DFT results

Compound  Symmetry  Theory  Mobility of electrons in the photodiode [cm²/(V s)]  Mobility of holes in the photodiode [cm²/(V s)]
lutetium gallium oxide (LuGaO3)  P63cm  AMSET (on r2SCAN's bands)  155.5  6.6
In6S7  P21/m  AMSET (on HSE06's bands)  47.7  37.0
barium zinc oxide (Ba3ZnO4)  R-3c  AMSET (on r2SCAN's bands)  9.7  3.9